Simulation summary

Crystal	Symmetry	Theory	Result
Ta3WMo2	P4/mmm	DFT-PBEsol	electron-phonon resistivity at 300 K 4.7 μΩ·cm
CdAlGaSe3Te	P1	DFT-PBEsol	polycrystalline P-wave velocity 3.438 km/s; aggregate shear-wave velocity VS 1.935 km/s; Debye temperature from elastic wave velocities 213.8 K